DFT results

monoclinic ZrO2 in P21/c, interstitial H, in its lowest form at each charge / r²SCAN (remark: not checked against measurements) / ΔV<sub>rel</sub> (q = -1, E<sub>F</sub> = E<sub>V</sub>) 4.7 Å^3 / defect relaxation volume in charge state -1 at E<sub>F</sub> = E<sub>CBM</sub> 4.5 Å^3 / sensitivity of the defect formation energy to biaxial tensile strain in the (001) plane, charge state -1, electron chemical potential at the VBM -82 meV/% / strain derivative of the defect formation energy under uniaxial tension along [100], charge state -1, Fermi level at the VBM -87 meV/%